{"compound": "CoNi3SiV3", "space_group": "Pm", "method": "PBEsol", "mean distance from the V site to its first shell of neighbours [Å]": 2.488}
{"compound": "WVO5", "space_group": "Pmn21", "method": "PBE", "remark": "doubtful: the result may have an error that comes from the set-up or the analysis", "mean distance from the V site to its first shell of neighbours [Å]": 1.608}